## ZrGa (I4₁/amd)
revTPSS results
magnetic moment: 0.00 μB per atom

## orthorhombic LiTiO(PO₄)
r²SCAN+U results
ΔE_f: -2.89 eV atom⁻¹

## KWO₃F (P6̄)
r2SCAN results
ΔE_f: -2.57 eV atom⁻¹

## Hf₃₅TlSn₃GeC₂₈Sb₁₀ (R3), (0001)-oriented surface, slab: large
RPBE results
remark: relaxed again to a c axis 8% longer than its try's
RPBE adsorption energy of H: -0.08 eV
E_ads of OH (RPBE): 0.15 eV
RPBE adsorption energy of H relative to that of OH: -0.23 eV

## ScMoN2 (Pnma), no spin
r2SCAN results
ΔE_f: -1.37 eV atom⁻¹

## Mg3B2N4 (I213), Li on Mg's site
derived from HSE06, and from the study of a defect (r²SCAN, against HSE06's band edges, with one trapped carrier's self-interaction removed) results
distance from the dopant's acceptor transition level to the nearer of the VBM and CBM: 1.86 eV

## ordered Sr₀.₅Ca₀.₅Bi₃ (Fm3̄m)
r²SCAN+rVV10 results
crystal density: 9.29 g/cm^3
cohesive energy: 2.89 eV atom⁻¹
Fermi-level density of states: 0.43 per eV per atom

## LaAg₃O₄ (Pm3̄n)
r2SCAN results
bulk modulus: 138 GPa

## CdAlSbTe (Pmn2₁), interstitial H
r²SCAN+rVV10, against HSE06's band edges results
E_C − E_D: 0.99 eV
defect acceptor level above the valence band edge: 0.85 eV
deepest defect level measured from the nearest band edge: 0.85 eV
formation energy of H_i⁺ at the VBM: 1.00 eV

## bixbyite Al₂O₃, ion: Cu, by: interstitial, directions: 1
a search for hops corrected in HSE06 (with a learned potential, which alone relaxed some or all structures) results
lowest barrier to long-range interstitial Cu migration with the HSE06 hybrid functional: 1.84 eV

## CaTmAu₂ (Fm3̄m)
MS2 results
ΔE_f: -0.75 eV atom⁻¹

## Bi₁₂ZnO₂₀ sillenite
r²SCAN+rVV10 results
crystal density: 9.57 g/cm^3
decomposition energy (negative if stable): 52 meV/atom
cohesive energy: 3.99 eV atom⁻¹
Fermi-level density of states: 0.53 per eV per atom